First-principles data

m-hafnia, substitutional Lu on the Hf site neighboring substitutional Sc on the Hf site by HSE (remark: the host may rearrange around Lu_Hf–Sc_Hf(+1)) => net spin moment (charge +1) 1 μB